| Crystal | Space group | Method | Modulus of rigidity [GPa] | E-modulus [GPa] | measured |
|---|---|---|---|---|---|
| FeCoNi2B2 | Fmm2, no. 42 | r2SCAN meta-GGA | 116 | 304 | - |
| WC | Fm-3m | r2SCAN meta-GGA | 170 | 445 | WC (P-6m2): shear modulus 270 GPa (ceramic, typical value); WC (hexagonal, P-6m2): Young's modulus 708.04 GPa (293 K) |
| BaZnGe | P6_3/mmc, no. 194 | r2SCAN meta-GGA | 33 | 80 | - |
| Fe2In3GaO9 | Cmcm, no. 63 | r²SCAN+U+rVV10 | 77 | 205 | - |
| Si2OF6 | R-3 | r2SCAN meta-GGA | 6 | 14 | - |
| Ba2Fe3CdAs4 | P4/nmm, no. 129 | DFT (PBEsol) | 44 | 110 | - |
| CrTeBr | I4_1md, no. 109 | r²SCAN+rVV10 | 19 | 49 | - |
| ErRu3O9 | R-3m | r2SCAN meta-GGA | 48 | 128 | - |